DFT results

Compound & Space group & Functional & Resistivity times mean free path, ρλ (in the basal plane) [10⁻¹⁶ Ω m²] & Resistivity times mean free path, ρλ (along c) [10⁻¹⁶ Ω m²] & Poisson's ratio (Hill average) & Longitudinal speed of sound in a polycrystal [km/s] & Transverse speed of sound in a polycrystal [km/s] & Elastic Debye temperature [K] \\
\hline
MgRh5 & P-62m, no. 189 & DFT (PBEsol) & 15.03 & 12.91 & 0.300 & 5.727 & 3.060 & 423.5 \\
LaGeAl3 & I4mm, no. 107 & DFT (PBEsol) & 19.02 & 12.81 & 0.347 & 4.800 & 2.324 & 285.1 \\